| Formula | Case | Theory | Remark | Marcus capture barrier (hole capture at charge -4) [eV] |
|---|---|---|---|---|
| monoclinic HfO2 | substitutional arsenic impurity at the hafnium site, spin-polarized, total moment 0 μB at charge state -3 and 1 μB at charge state -4 | r2SCAN meta-GGA | one charge is never the lowest (negative U); the same atoms are lower as another defect; a lower electronic state was found; it has rearranged away from the named sites; other motions may carry the capture; one vibration describes it poorly; one charge would lose its carrier to a band; the host also self-traps holes; from an extrapolated curve; such barriers missed their lab check, and real ones can be far lower | 0.31 |